At the PBEsol ΔSCF on HSE06 geometries level, an Al atom (bonded to 3 O at 1.82 to 1.90 Å and 2 Al at 2.66 to 2.83 Å; 1.2 Å from the defect's centre; 3.7 Å into the amorphous Al2O3 from the interface) at an O vacancy (charge 0; 2.8 Å into the amorphous Al2O3 from the interface) in a stack of Al2O3/In0.5Ga0.5As(001) stack (As-terminated substrate) (remark: atoms' shifts narrowly missed their lab check; one small model of the interface; the alloy is an ordered stand-in; a final state kept from drawing electrons into an empty level; the frozen core made Al's shifts 12% off in test molecules) shows a core-hole relaxation contribution to the Al 2p chemical shift vs. the defect-free a-Al2O3 interior average of -0.76 eV.